{"formula": "intermetallic PtCo2Al6", "sg": "P4/mmm", "xc": "PW91", "density of states within about 0.2 eV of the Fermi level [states/eV per atom]": 0.510}
{"formula": "BiPO4", "sg": "Cmcm", "xc": "r2SCAN", "hole mass (harmonic mean over directions) [m_e]": 0.715}